DFT results

TPSS predicts that a 2D sheet of La2GeBr2 (in-plane ε_xx = ε_yy = +0.8%) has an ionization potential (IP) of 4.70 eV.
r²SCAN gives Zr2TiPdSi4 (Pm) (-1.2% biaxial strain in the (010) plane) a DOS within ~0.2 eV of E_F of 0.452 states/eV per atom, a strain energy of 2.608 meV/atom and an average in-plane stress (tensile positive) of -2.193 GPa.